First-principles data

DFT-PBEsol gives Hf substituting for La in Sr2La2O5 [Cmce] (1 in 8) an energy of substitution of 1.62 eV.
DFT-PBEsol gives sulfur incorporated on the carbon sublattice (site 3 of 3) in trigonal TaNb₅C₆ [P3̄m1, #164] (on 1 of 24 sublattice sites) (remark: doubtful) an energy of substitution of 0.41 eV.
r2SCAN+D3(BJ) predicts that gold incorporated on the magnesium sublattice in trigonal MgZn₅SeTe₅ [P3m1, #156] (on 1 of 4 sublattice sites) (remark: doubtful: it includes the strain energy of another functional's geometry) has an energy of substitution of 3.51 eV.
DFT-r2SCAN gives Al substituting for Cd (site 2 of 3) in Cd3PCl3 [Pm] (1 in 12) an energy of substitution of 0.30 eV.